First-principles data

Calculations on NpS3Sc (Cmcm, No. 63) with r2SCAN yield a nearest neighbours (Sc–S) of 2.51 Å and a nearest neighbours (Np–S) of 2.78 Å. Calculations on PdSmSn (Pnma, No. 62) with r2SCAN yield a states at Fermi level with spin-orbit coupling of 0.54 per eV per atom. With r2SCAN+rVV10 shifted to the HSE06 gap, we obtain for CCl2OS (P21/c, No. 14) a refractive index at 589 nm (at 26° from c) of 1.57, a refractive index at 589 nm (along b) of 1.92 and a refractive index at 589 nm (at 33° from a) of 2.09. With r2SCAN+rVV10, we obtain for CuSrTe3Y (P21/m, No. 11) a field gradient Vzz (Cu) of 1.51 ×10²¹ V/m², a field gradient's asymmetry (Cu) of 0.02, a quadrupole coupling size (Cu) of 8.04 MHz and a highest NQR line (Cu) of 4.02 MHz.